compound; space group; system; method; result
CoNi2OsRh2Pt3(001) surface; I4mm; slab: large; DFT (r2SCAN); "Ead of N using r²SCAN -0.28 eV; Ead of O using r²SCAN 0.31 eV; r2SCAN-calculated ΔΔE_ads(N − O) -0.59 eV"
Tc3Si; C2/m; (31-2) surface, slab: large; DFT (r2SCAN); "Ead of N using r²SCAN -1.52 eV; Ead of O using r²SCAN -1.10 eV; r2SCAN-calculated ΔΔE_ads(N − O) -0.42 eV"
Mn3FeOs4; Im-3m; (110) surface, slab: large; DFT (r2SCAN); "Ead of N using r²SCAN -1.56 eV; Ead of O using r²SCAN -1.00 eV; r2SCAN-calculated ΔΔE_ads(N − O) -0.56 eV"
MnFeOsIr(010) surface; P2_1/m; slab: large; DFT (r2SCAN); "Ead of N using r²SCAN -1.36 eV; Ead of O using r²SCAN -0.65 eV; r2SCAN-calculated ΔΔE_ads(N − O) -0.71 eV"
ScHfCo6B4(010) surface; Pmmm; -; DFT (r2SCAN); Ead of N using r²SCAN -1.25 eV
Ac5RuS4(001) surface; I4/m; -; DFT (r2SCAN); Ead of N using r²SCAN -1.22 eV
MnFeIr2(001) surface; Cmcm; slab: large; DFT (r2SCAN); "Ead of N using r²SCAN -0.33 eV; Ead of O using r²SCAN -0.37 eV; r2SCAN-calculated ΔΔE_ads(N − O) 0.03 eV"
Tc5CoGe2(001) surface; Amm2; slab: large; DFT (r2SCAN); "Ead of N using r²SCAN -1.45 eV; Ead of O using r²SCAN -0.98 eV; r2SCAN-calculated ΔΔE_ads(N − O) -0.47 eV"
Tc3Ge(100) surface; P4_2/mnm; slab: large; DFT (r2SCAN); "Ead of N using r²SCAN -1.72 eV; Ead of O using r²SCAN -1.28 eV; r2SCAN-calculated ΔΔE_ads(N − O) -0.44 eV"
Mn3Rh2Ir2(001) surface; I4/mmm; slab: large; DFT (r2SCAN); "Ead of N using r²SCAN -0.86 eV; Ead of O using r²SCAN 0.21 eV; r2SCAN-calculated ΔΔE_ads(N − O) -1.07 eV"
Heusler Co2MnSn(110) surface; -; -; DFT (r2SCAN); "Ead of N using r²SCAN -0.72 eV; Ead of O using r²SCAN -0.76 eV; r2SCAN-calculated ΔΔE_ads(N − O) 0.04 eV"
Tc3P(100) surface; C2/m; slab: large; DFT (r2SCAN); "Ead of N using r²SCAN -1.25 eV; Ead of O using r²SCAN -0.90 eV; r2SCAN-calculated ΔΔE_ads(N − O) -0.35 eV"
CoNi2Os2Pt4; I4/mmm; (109) surface, slab: large; DFT (r2SCAN); "Ead of N using r²SCAN -0.68 eV; Ead of O using r²SCAN -0.12 eV; r2SCAN-calculated ΔΔE_ads(N − O) -0.56 eV"